First-principles data

MACE-MPA-0 (machine-learned potential) predicts that Hf3Zr4Pb in Pmm2 has an enthalpy of formation of 0.0 eV atom⁻¹.
SevenNet-l3i5 (machine-learned potential) gives rhombohedral BiAlO3 in R3 an enthalpy of formation of -1.9 eV atom⁻¹.
optB88-vdW predicts that monoclinic PbSi5C2Ge4 in Pm (remark: doubtful: it relaxed to a cell whose proportions differ from the given one's by over 8%) has an enthalpy of formation of 0.3 eV atom⁻¹.
DFT-PBE predicts that hexagonal ScRu3Fe3P4 in P-6m2 has an enthalpy of formation of -0.7 eV atom⁻¹.
MACE-MPA-0 (machine-learned potential) gives hexagonal BeZnS2 in P-6m2 an enthalpy of formation of -0.6 eV atom⁻¹.
DFT-PBE gives cubic AsTe in Fm-3m an enthalpy of formation of 0.1 eV atom⁻¹.
MACE-MPA-0 (machine-learned potential) predicts that hexagonal BaAu5 in P6/mmm has an enthalpy of formation of -0.4 eV atom⁻¹.
LAK gives monoclinic Fe4Co2PtNi in C2/m (remark: doubtful: it includes the strain energy of another functional's geometry) an enthalpy of formation of -0.1 eV atom⁻¹.
PBE+U gives Rb2KCrF6 in Fm-3m an enthalpy of formation of -3.1 eV atom⁻¹.
PBEsol+D3(BJ) predicts that trigonal CdMgTe2 in P3m1 has an enthalpy of formation of -0.4 eV atom⁻¹.
optB88-vdW gives tetragonal Pb3SnTi2O9 in P4/mmm (remark: doubtful: it includes the strain energy of another functional's geometry) an enthalpy of formation of -2.3 eV atom⁻¹.
As measured, SiC (3C, F-43m) has a formation enthalpy of -62.7 kJ/mol (298 K). DFT (LDA) gives hexagonal SiC in P-6m2 (remark: doubtful: it includes the strain energy of another functional's geometry) an enthalpy of formation of 1.0 eV atom⁻¹.